DFT results

formula	symmetry	case	theory	remark	result
ordered Hf0.75Ti0.25C	Pm-3m, cubic	-	r²SCAN	-	density of states N(E) averaged over approximately E_F ± 0.4 eV 0.127 states/eV per atom
SnSTe	P3m1, trigonal	Bi_Te center (site 2 of 2), 1 in 8	rev-vdW-DF2	-	density of states N(E) averaged over approximately E_F ± 0.4 eV 0.510 states/eV per atom
Ti2CN	P-3m1, trigonal	Hf_Ti center, 5.56% Hf	GGA-PBEsol	-	density of states N(E) averaged over approximately E_F ± 0.4 eV 0.413 states/eV per atom
Nb2WMoS8	P-6m2	-	GFN1-xTB (tight binding)	doubtful: it relaxed to a cell whose proportions differ from the given one's by over 8%	density of states N(E) averaged over approximately E_F ± 0.4 eV 0.484 states/eV per atom
TiMoTe4	P-6m2, hexagonal	Bi_Te center (next to 3 Ti), 1 in 16	rev-vdW-DF2	-	density of states N(E) averaged over approximately E_F ± 0.4 eV 0.501 states/eV per atom
rocksalt scandium arsenide	Fm-3m, cubic	Li_i^{0} center, 32-atom cell	LAK	-	density of states N(E) averaged over approximately E_F ± 0.4 eV 0.130 states/eV per atom
AgCuAl2	R3m	Au substituting for Cu, 25% Au	GGA-PBE	-	density of states N(E) averaged over approximately E_F ± 0.4 eV 0.318 states/eV per atom
WMoTe4	P21/m	-	rev-vdW-DF2	-	density of states N(E) averaged over approximately E_F ± 0.4 eV 0.316 states/eV per atom
Si2CGe	R3m, rhombohedral	V_Ge^{0} center, 28-atom cell	AM05	-	density of states N(E) averaged over approximately E_F ± 0.4 eV 0.161 states/eV per atom
Hf2TiN3	P-3m1, trigonal	-	LAK	-	density of states N(E) averaged over approximately E_F ± 0.4 eV 0.330 states/eV per atom
VCr	Pm-3m, cubic	-	vdW-DF-cx	-	density of states N(E) averaged over approximately E_F ± 0.4 eV 0.882 states/eV per atom
Co4NiSi10	P-1, triclinic	Au_Co center (site 2 of 2), 1 in 8	GGA-PBE	-	density of states N(E) averaged over approximately E_F ± 0.4 eV 0.245 states/eV per atom
ordered In2.5Ga0.5AsN2	Cm, monoclinic	-	GGA-PBE	-	density of states N(E) averaged over approximately E_F ± 0.4 eV 0.065 states/eV per atom; mixing enthalpy with respect to Cm In5GaAs6 and Cm In5GaN6 116.0 meV atom⁻¹
W3Re	Pm-3n, cubic	-	GGA-PBEsol	doubtful	density of states N(E) averaged over approximately E_F ± 0.4 eV 0.701 states/eV per atom
Ti2HfCN2	I4/mmm, tetragonal	Sn_Ti center, 1 in 10	GGA-PBE	-	density of states N(E) averaged over approximately E_F ± 0.4 eV 0.346 states/eV per atom
niobium monocarbide	P-6m2, hexagonal	-	AM05	-	density of states N(E) averaged over approximately E_F ± 0.4 eV 0.757 states/eV per atom